{"compound": "SrNi2Zn", "space_group": "R-3m", "method": "r2SCAN", "⟨q_Bader⟩(Sr) [e]": 1.32, "⟨q_Bader⟩(Ni) [e]": -0.58, "⟨q_Bader⟩(Zn) [e]": -0.17}
{"compound": "NiCu₃Ga", "space_group": "Cmcm", "method": "r2SCAN", "⟨q_Bader⟩(Ni) [e]": -0.16, "⟨q_Bader⟩(Cu) [e]": -0.04, "⟨q_Bader⟩(Ga) [e]": 0.29}
{"compound": "Pt₂AuIn", "space_group": "Pmmm", "method": "r2SCAN", "⟨q_Bader⟩(Pt) [e]": -0.45, "⟨q_Bader⟩(Au) [e]": -0.11, "⟨q_Bader⟩(In) [e]": 1.01}
{"compound": "Heusler Pd₂TiAl", "method": "r2SCAN", "⟨q_Bader⟩(Pd) [e]": -1.51, "⟨q_Bader⟩(Ti) [e]": 1.53, "⟨q_Bader⟩(Al) [e]": 1.49}
{"compound": "Eu₂F₅", "space_group": "C2/c", "method": "r2SCAN", "⟨q_Bader⟩(Eu) [e]": 2.04, "⟨q_Bader⟩(F) [e]": -0.82}
{"compound": "LaAg₂SnGe", "space_group": "I4mm", "method": "r2SCAN", "⟨q_Bader⟩(La) [e]": 1.54, "⟨q_Bader⟩(Ag) [e]": -0.31, "⟨q_Bader⟩(Sn) [e]": -0.35, "⟨q_Bader⟩(Ge) [e]": -0.56}
{"compound": "Hf₃NiAl₂C", "space_group": "Fd3̄m", "method": "r2SCAN", "⟨q_Bader⟩(Hf) [e]": 1.45, "⟨q_Bader⟩(Ni) [e]": -2.64, "⟨q_Bader⟩(Al) [e]": 0.31, "⟨q_Bader⟩(C) [e]": -2.33}
{"compound": "PdSi64", "space_group": "R-3m", "method": "r2SCAN", "⟨q_Bader⟩(Pd) [e]": -0.70, "⟨q_Bader⟩(Si) [e]": 0.01}
{"compound": "Ti5Fe4Cu", "space_group": "P4/mmm", "method": "r2SCAN", "⟨q_Bader⟩(Ti) [e]": 1.26, "⟨q_Bader⟩(Fe) [e]": -1.29, "⟨q_Bader⟩(Cu) [e]": -1.12}
{"compound": "V₂Rh₃Si", "space_group": "Cmmm", "method": "r2SCAN", "⟨q_Bader⟩(V) [e]": 1.10, "⟨q_Bader⟩(Rh) [e]": -0.96, "⟨q_Bader⟩(Si) [e]": 0.68}
{"compound": "CaLa₅Te₈", "space_group": "I4̄", "method": "r2SCAN+rVV10", "⟨q_Bader⟩(Ca) [e]": 1.47, "⟨q_Bader⟩(La) [e]": 1.66, "⟨q_Bader⟩(Te) [e]": -1.22}
{"compound": "YMg4S5", "space_group": "I4/mmm", "method": "r2SCAN", "⟨q_Bader⟩(Y) [e]": 1.74, "⟨q_Bader⟩(Mg) [e]": 1.71, "⟨q_Bader⟩(S) [e]": -1.72}